DFT results

At the PBEsol on rescaled r2SCAN geometries level, a free-standing 1.14 nm thick (111) film of TaN (Fm-3m) (9 atomic layers, both faces Ta-terminated, 300 K, current along [10-1]) (remark: not checked against measurements) shows a Sharvin conductance per unit width of 14.2 G₀/nm, a specific ballistic conductance G_b/A of 0.970 ×10¹⁵ S/m², an area-normalized ballistic conductance relative to bulk of 0.582 and a relative conductivity σ/σ_bulk (constant-τ approximation, same τ for both) of 0.335.